Calculated properties

Calculations on the reaction C3H8(g) → CH(CH3)2* + H* (dissociative adsorption; CH(CH3)2 goes to the In atom and H to the N atom) at two top atoms that face each other across a trough (bare In and bare N) on clean InN (10-10) facet (1.61 nm² simulation cell) with rev-vdW-DF2//r2SCAN+rVV10 (remark: r2SCAN+rVV10 missed its lab check on barriers) yield an activation energy from the adsorbed state of 0.79 eV, a saddle-point energy relative to the separated reactants of 0.42 eV, a reverse barrier of 1.49 eV and an overall energy barrier (largest rise from any state to a later one) of 0.79 eV.
Calculations on the reaction Mg-O-H* + Zr(NMe2)4 → Mg-O-Zr(NMe2)3* + HNMe2 (next cycle's ligand exchange; following O-H* + MgCp2 → O-Mg(C5H5)* + CpH and then O-Mg(C5H5)* + H2O → O-Mg(OH)* + CpH; the grafted Mg is bonded to two O and one OH of the surface) on low-cristobalite SiO2(101) carrying 4.9 single (Q³) SiOH groups per 100 Å² (computational cell spanning 1.63 nm^2) with HSE06-D3(BJ)//r2SCAN+rVV10 (remark: r2SCAN+rVV10 missed its lab check on barriers; a barrierless path may exist; a lower path may exist; the starting surface has a lower form) yield an activation energy from the adsorbed state of 0.36 eV, a relative energy of the TS (separated reactants = 0) of -1.64 eV, a reverse activation energy relative to the adsorbed products of 1.18 eV and a largest energy rise from any state to any later state along the reaction coordinate, including product desorption of 1.22 eV.
Calculations on the reaction O-AlMe(OiPr)* + H2O2 → O-Al(OMe)(OiPr)* + H2O (oxidant's insertion; following O-H* + AlMe2(OiPr) → O-AlMe(OiPr)* + CH4; the grafted Al is bonded to one O and one OH of the surface) on (0001)-oriented α-Al2O3 with a hydroxylated surface, 15.3 bridge-bonded OH per nm² (1.37 nm² simulation cell) with rev-vdW-DF2//r2SCAN+rVV10 (remark: not checked against measurements) yield an activation energy from the adsorbed state of 0.46 eV, a saddle-point energy relative to the separated reactants of -0.51 eV, a reverse activation energy from the adsorbed products of 3.98 eV and an overall barrier height, largest energy difference between any state and a later, higher one, counting desorption of 0.68 eV.
Calculations on the reaction Si-H + H2S → Si-SH + H2 of one molecule with one Si-H bond in amorphous H12Si108 (a-Si:H, 10 at.% H) (at one typical 1.49 Å bond, attacked Si bonded to 1 H and 3 Si, leaving H bonded to 1 Si) with PBE0-D3(BJ) on r2SCAN+rVV10 geometries (remark: barely checked against measurements; a learned potential made the glass; other bonds change too; probably about 0.2 eV too low, to judge by coupled cluster on molecules; includes the molecule's move from another atom, where it may react more easily) yield a transition-state energy above the molecule's lowest state beside the bond of 0.61 eV.
Calculations on the reaction Si(SiH3)4(g) → Si(SiH3)3* + SiH3* (dissociative adsorption) at two bonded surface atoms (bare Ge and bare Ge) on otherwise hydrogen-covered germanium (110) surface (1.36 nm² simulation cell) with RPBE//r2SCAN+rVV10 (remark: r2SCAN+rVV10 missed its lab check on barriers) yield an activation energy from the adsorbed state of 1.28 eV, a saddle-point energy relative to the separated reactants of 1.71 eV, a reverse barrier of 1.70 eV and an overall energy barrier (largest rise from any state to a later one) of 1.71 eV.
Calculations on the ligand transfer F* + SiHCl(CH3)2 → Cl* + SiHF(CH3)2, which hands Cl to a top Si atom (originally bonded to 3 N and 1 F) on β-Si3N4(0001) surface terminated with 6.0 F and 6.0 NH per nm² (in-plane supercell area: 1.50 nm2) with HSE06-D3(BJ)//r2SCAN+rVV10 (remark: r2SCAN+rVV10 missed its lab check on barriers) yield an activation energy from the adsorbed state of 2.33 eV, a transition-state energy vs. reactants at infinite separation of 1.74 eV, a reverse activation energy from the adsorbed products of 2.05 eV and a maximum energy climb along the path through desorption, from any state to a later one of 2.33 eV.
With HSE06-D3(BJ)//r2SCAN+rVV10 with a CCSD(T) cluster correction, we obtain for the etch step F(g) → F (on the site's own C), with the surface's C-C parted (the first reaction of F• near the C-C back bond of (*C)2(*CF)CF) on mono-F diamond(100)-(2×1), one F per dimer atom (in-plane supercell area: 1.01 nm2) (remark: this method missed its lab check on barriers; another bond may react more easily; semilocal DFT tends to lower or remove radicals' barriers) an activation energy from the adsorbed state of 3.06 eV, a transition-state energy vs. reactants at infinite separation of 3.08 eV and a reverse barrier of 1.45 eV.
Calculations on the ligand transfer F* + PCl3 → Cl* + PFCl2, which hands Cl to a top Ga atom (originally bonded to 3 F and 2 O) on fluorinated β-Ga2O3(010), with 11.6 F per nm² (1.37 nm² cell) with RPBE//r2SCAN+rVV10 (remark: r2SCAN+rVV10 missed its lab check on barriers; the surface is metastable, as it has a lower form) yield an activation energy from the adsorbed state of 0.79 eV, a transition-state energy vs. reactants at infinite separation of 1.06 eV and a reverse activation energy from the adsorbed products of 0.97 eV.
Calculations on the etch step *CoCl + *Cl → CoCl2(g) (the Co is an adatom, and takes Cl from the terrace) on Co(0001) with its terrace covered by 4.8 Cl per nm² (in-plane supercell area: 0.84 nm2) with RPBE//r2SCAN+rVV10 (remark: not checked against measurements; a lower path may exist; the saddle may be that of another motion) yield an E_act of 0.22 eV and a reverse activation energy from the adsorbed products of 0.13 eV.
With rev-vdW-DF2//r2SCAN+rVV10, we obtain for the etch step *InCl + HCl(g) → *InCl-Cl + H (on 1 As) (HCl splitting its H-Cl bond; once the site has reacted with 1 HCl) on clean In0.5Ga0.5As(110) (lateral cell size: 1.46 nm²) (remark: not checked against measurements; a higher saddle may lie on the way; the alloy is an ordered stand-in; the saddle covers only a later part of the step) an activation energy from the adsorbed state of 0.20 eV and a relative TS energy (separated reactants = 0) of -0.39 eV.
Calculations on the reaction InMe2* → InMe* + Me* (further dissociation; following InMe3 → InMe2* + Me*; the grafted In is bonded to one N of the surface) on pristine TiN(100) surface (1.16 nm² simulation cell) with rev-vdW-DF2//r2SCAN+rVV10 (remark: not checked against measurements; its electronic state is in doubt; the reference surface relaxed to a lower form) yield an E_act of 0.09 eV and a reverse barrier of 0.08 eV.
Calculations on the etch step CF3I(g) → CF3 (on 1 S) + I (on 1 Zn) (CF3I breaking its C-I bond) on bare zinc-blende ZnS(110) (1.22 nm² cell) with HSE06-D3(BJ)//r2SCAN+rVV10 (remark: not checked against measurements) yield an activation energy from the adsorbed state of 2.20 eV, a transition-state energy vs. reactants at infinite separation of 1.53 eV, a reverse barrier of 2.61 eV and an overall barrier (largest rise from any state to a later one) of 2.20 eV.
With HSE06-D3(BJ)//r2SCAN+rVV10, we obtain for the etch step H(g) → H (on the site's neighbour Ge), with the surface's Si-Ge parted (the first reaction of H• near the Si-Ge back bond of (*Ge)2SiCl2; once the site has reacted with 1 Cl2) on chlorine-passivated Si0.5Ge0.5(100)-2×1 surface with a single Cl bonded to every dimer atom (near the site: one Ge that starts bonded to Si at 2.37, Si at 2.39, Si at 2.42 and Ge at 2.47 Å, 1.22 nm² cell) (remark: this method missed its lab check on barriers; another bond may react more easily; includes the strain of a crowded layer; one random arrangement of the alloy; semilocal DFT tends to lower or remove radicals' barriers; the saddle may be that of another motion) an activation energy from the adsorbed state of 0.08 eV, a relative TS energy (separated reactants = 0) of 0.05 eV, a reverse barrier of 1.08 eV and an overall energy barrier (largest rise from any state to a later one) of 0.08 eV.
Calculations on the etch step *GaF + HF(g) → *GaF-F + H (on 1 Sb), where F is shared with Ga (HF splitting its H-F bond; once the site has reacted with 1 HF) on bare GaSb(110) (1.58 nm² cell) with r2SCAN+rVV10 (remark: not checked against measurements) yield an activation energy from the adsorbed state of 0.71 eV, a relative TS energy (separated reactants = 0) of -0.12 eV and a reverse barrier of 0.31 eV.
With HSE06-D3(BJ)//r2SCAN+rVV10, we obtain for the reaction F* + H* → HF(g) (recombinative desorption) at an adatom and the nearest rest atom (Ge-F and Sn-H) on otherwise clean Ge(111)-2x2 adatom structure (1.66 nm² simulation cell) (remark: r2SCAN+rVV10 missed its lab check on barriers) an E_act of 1.30 eV and a reverse activation energy from the adsorbed products of 0.84 eV.
With HSE06-D3(BJ)//r2SCAN+rVV10, we obtain for the etch step H2O2(g) → H2O (near the surface, with no covalent bond to it) + O (on the site's own Si and its neighbour Si), with the surface's Si-Si (the named bond) parted (the first reaction of H2O2 near the Si-Si chain bond of (*Si)(*SiH)2SiH) on H/Si(110) at a coverage of one H on every top-layer Si atom (lateral cell size: 1.25 nm²) (remark: r2SCAN+rVV10 missed its lab check on barriers; another bond may react more easily) an activation energy from the adsorbed state of 1.22 eV, a relative TS energy (separated reactants = 0) of 1.07 eV, a reverse barrier of 5.75 eV and an overall energy barrier (largest rise from any state to a later one) of 1.22 eV.
Calculations on the ligand transfer O* + NbCl5 → O-NbCl4* + Cl*, which hands Cl to a top Mg atom (originally bonded to 5 O) on pristine MgO(100) surface (in-plane supercell area: 1.41 nm2) with rev-vdW-DF2//r2SCAN+rVV10 (remark: not checked against measurements; a higher saddle may lie on the way; the ligand ends on another atom; the saddle may be that of another motion) yield an activation energy from the adsorbed state of 1.39 eV, a transition-state energy vs. reactants at infinite separation of -0.90 eV and a reverse barrier of 0.17 eV.
With RPBE//r2SCAN+rVV10, we obtain for the reaction CH3* + H* → CH4(g) (recombinative desorption) at two top atoms that face each other across a trough (In-CH3 and P-H) on otherwise clean InP(110) (1.47 nm² cell) (remark: r2SCAN+rVV10 missed its lab check on barriers) an E_act of 1.16 eV and a reverse activation energy from the adsorbed products of 1.91 eV.
Calculations on the reaction O-H* + AlMe2Cl → O-AlMeCl* + CH4 (first ligand exchange) on hydroxylated monoclinic ZrO2(-111), with 4.5 bridging OH per nm² (1.33 nm² cell) with RPBE//r2SCAN+rVV10 (remark: r2SCAN+rVV10 missed its lab check on barriers; a lower path may exist) yield an activation energy from the adsorbed state of 0.89 eV.
Calculations on the ligand transfer F* + Zn(CH3)2 → CH3* + ZnF(CH3), which hands CH3 to a top In atom (originally bonded to 6 F) on InF3(01-12) surface (in-plane supercell area: 1.17 nm2) with RPBE//r2SCAN+rVV10 (remark: r2SCAN+rVV10 missed its lab check on barriers; a barrierless path may exist; a lower path may exist; the saddle may be that of another motion) yield an activation energy from the adsorbed state of -0.06 eV, a transition-state energy vs. reactants at infinite separation of 0.66 eV and a reverse activation energy from the adsorbed products of 0.97 eV.
With r2SCAN+rVV10, we obtain for the ligand transfer F* + SiBr4 → Br* + SiFBr3, which hands Br to a top Sc atom (originally bonded to 5 F) on (100) ScF3 at the fivefold site (in-plane supercell area: 1.62 nm2) (remark: this method missed its lab check on barriers) an activation energy from the adsorbed state of 0.23 eV, a transition-state energy vs. reactants at infinite separation of -0.49 eV and a reverse activation energy from the adsorbed products of 0.50 eV.
Calculations on the etch step (*C)3Si• + CF4(g) → (*C)3SiF + CF3(g) (the dangling bond taking F from CF4) on H-terminated 4H-SiC(0001) (one H per surface Si atom) (lateral cell size: 0.98 nm²) with rev-vdW-DF2//r2SCAN+rVV10 (remark: r2SCAN+rVV10 missed its lab check on barriers; on the hexagonally stacked one of this polytype's two terraces; semilocal DFT tends to lower or remove radicals' barriers) yield an activation energy from the adsorbed state of 0.86 eV, a relative TS energy (separated reactants = 0) of 0.73 eV and a reverse activation energy relative to the adsorbed products of 1.88 eV.
With r2SCAN on r2SCAN+rVV10 geometries, we obtain for the reaction Si-N + HCl → Si-Cl + H-N of one molecule with one Si-N bond in silicon-rich hydrogenated amorphous silicon nitride (SiN:H) with 13% H (modelled as Si52N56H16) (at the bond with the lowest transition state found) (remark: barely checked against measurements; the glass is a bond-switching model; probably about 0.2 eV too low, to judge by coupled cluster on molecules; the attacked bond doesn't fully break) a transition-state energy above the molecule's lowest state beside the bond of 0.14 eV.
Calculations on the reaction SiH4(g) → SiH3* + H* (dissociative adsorption) at the two atoms of one dimer (bare As and bare As) on clean InAs(001)-(2×4)β2 (top-layer dimer, 2.96 nm² cell) with r2SCAN+rVV10 (remark: this method missed its lab check on barriers) yield an activation energy from the adsorbed state of 1.79 eV, a saddle-point energy relative to the separated reactants of 1.46 eV, a reverse barrier of 1.25 eV and an overall energy barrier (largest rise from any state to a later one) of 1.79 eV.